Relaxed structures from a DFT study of the gas-phase oxidative addition Ru(cod)(CO)2 + HCl → RuH(cod)Cl(CO)2; cod: 1,5-cyclooctadiene

They can include metastable forms and fragments. Learned potentials proposed many of the starting structures.

A free molecule (10 C, 1 Cl, 13 H, 2 O and 1 Ru atoms, singlet), relaxed in ωB97X-D3(BJ):
27
pbc="F F F"
Ru 1.379 -0.283 0.03
C 0.008 1.254 -0.939
H 0.728 1.996 -1.294
C -0.112 0.08 -1.661
H 0.478 -0.011 -2.579
C -1.251 -0.91 -1.543
H -0.933 -1.842 -2.033
H -2.117 -0.535 -2.119
C -1.667 -1.216 -0.096
H -2.449 -0.517 0.237
H -2.125 -2.216 -0.061
C -0.526 -1.175 0.913
H -0.217 -2.142 1.318
C -0.191 -0.045 1.641
H 0.364 -0.185 2.574
C -0.835 1.315 1.494
H -0.18 2.035 1.999
H -1.799 1.317 2.035
C -1.04 1.765 0.038
H -1.022 2.864 0.007
H -2.034 1.468 -0.329
C 2.808 -0.046 -1.221
O 3.644 0.103 -1.976
C 2.493 -1.272 1.222
O 3.134 -1.872 1.945
Cl 2.326 1.75 1.086
H 1.133 -1.681 -0.688

An intermediate (10 C, 1 Cl, 13 H, 2 O and 1 Ru atoms, singlet), relaxed in ωB97X-D3(BJ):
27
pbc="F F F"
Ru 0.068 -0.84 -1.164
C 1.301 0.591 -0.224
H 2.219 0.789 -0.789
C 1.327 -0.609 0.584
H 2.272 -1.169 0.552
C 0.618 -0.735 1.923
H 1.173 -0.199 2.716
H 0.629 -1.797 2.22
C -0.837 -0.245 1.869
H -0.904 0.804 2.193
H -1.45 -0.817 2.582
C -1.482 -0.366 0.496
H -2.191 -1.19 0.359
C -1.551 0.666 -0.414
H -2.356 0.628 -1.154
C -0.842 1.995 -0.287
H -1.44 2.667 0.358
H -0.832 2.457 -1.286
C 0.6 1.875 0.227
H 1.173 2.742 -0.135
H 0.631 1.943 1.326
C 1.568 -1.392 -2.146
O 2.519 -1.68 -2.714
C -0.777 -0.328 -2.807
O -1.225 0.049 -3.794
Cl -0.531 -3.407 -0.461
H 0.318 -2.432 -0.031

The reactants' complex (10 C, 1 Cl, 13 H, 2 O and 1 Ru atoms, singlet), relaxed in ωB97X-D3(BJ):
27
pbc="F F F"
Ru 0.18 -0.302 -1.383
C -1.481 -0.529 0.145
H -2.19 -1.247 -0.28
C -1.49 0.767 -0.351
H -2.173 0.98 -1.183
C -0.977 1.974 0.418
H -1.094 1.8 1.498
H -1.616 2.84 0.185
C 0.482 2.329 0.081
H 0.912 2.975 0.87
H 0.5 2.932 -0.842
C 1.368 1.124 -0.148
H 2.266 1.323 -0.745
C 1.337 -0.07 0.561
H 2.201 -0.732 0.456
C 0.474 -0.329 1.788
H 0.373 0.611 2.35
H 1.02 -1.02 2.447
C -0.908 -0.933 1.484
H -0.836 -2.029 1.502
H -1.626 -0.656 2.278
C 1.743 -1.01 -2.192
O 2.71 -1.441 -2.626
C -0.902 -1.37 -2.518
O -1.566 -2.042 -3.165
Cl 0.785 -3.581 -0.072
H 0.509 -2.364 -0.561
